r2SCAN run on PtLaMgGe2 [I-4m2], neutral La-on-Mg antisite, 25-atom host supercell, chemical potentials taken from the elemental phases finished: E_form = 1.1 eV